- L21 HfNi2Ga: r2SCAN+rVV10 average DOS within approximately ±0.2 eV of the Fermi level 0.663 states/eV per atom, ⟨v_F⟩ 3.731 10⁵ m/s
- CsCl-type HfRu: PBE average DOS within approximately ±0.2 eV of the Fermi level 0.235 states/eV per atom, ⟨v_F⟩ 6.814 10⁵ m/s